Ba$_{2}$Cu$_{2}$O$_{3}$ [C2/m]
functional: DFT-r2SCAN
specific heat c$_{v}$ at 298 K: 0.338 J/g·K

Pb$_{3}$TiO$_{5}$ [P2$_{1}$]
functional: DFT-r2SCAN
specific heat c$_{v}$ at 298 K: 0.250 J/g·K

BiFeIn2O6 [R3]
functional: r²SCAN+U
specific heat c$_{v}$ at 298 K: 0.348 J/g·K

BaZnPF [P4/nmm]
functional: DFT-r2SCAN
specific heat c$_{v}$ at 298 K: 0.368 J/g·K

GaAl$_{4}$P$_{5}$ [Imm2]
functional: DFT-r2SCAN
specific heat c$_{v}$ at 298 K: 0.621 J/g·K

BaGaAlSe$_{4}$ [P4/nbm]
functional: r²SCAN+rVV10
specific heat c$_{v}$ at 298 K: 0.297 J/g·K

SrNi3(CO3)4 [R32]
functional: r²SCAN+U
specific heat c$_{v}$ at 298 K: 0.616 J/g·K

ZnInGaSe$_{2}$S$_{2}$ [C2]
functional: DFT-r2SCAN
specific heat c$_{v}$ at 298 K: 0.342 J/g·K

Sr$_{2}$LaTaN$_{4}$ [Pmn2$_{1}$]
functional: DFT-r2SCAN
specific heat c$_{v}$ at 298 K: 0.294 J/g·K

Zn$_{3}$Mn$_{9}$O$_{16}$ [P$\bar{4}$m2]
functional: r²SCAN+U
specific heat c$_{v}$ at 298 K: 0.563 J/g·K

NiPS$_{3}$ [R$\bar{3}$]
functional: r²SCAN+rVV10
specific heat c$_{v}$ at 298 K: 0.570 J/g·K

MgNi2O4 [I41/a]
functional: r²SCAN+U
specific heat c$_{v}$ at 298 K: 0.614 J/g·K

TeF$_{4}$ [P2$_{1}$2$_{1}$2$_{1}$]
functional: r²SCAN+rVV10
specific heat c$_{v}$ at 298 K: 0.511 J/g·K

rhombohedral CsGeCl$_{3}$
functional: r²SCAN+rVV10
specific heat c$_{v}$ at 298 K: 0.386 J/g·K

Ba$_{2}$TiO$_{3}$(TeO$_{3}$) [R3]
functional: DFT-r2SCAN
specific heat c$_{v}$ at 298 K: 0.382 J/g·K

O3-NaScO$_{2}$ [R$\bar{3}$m]
functional: DFT-r2SCAN
specific heat c$_{v}$ at 298 K: 0.797 J/g·K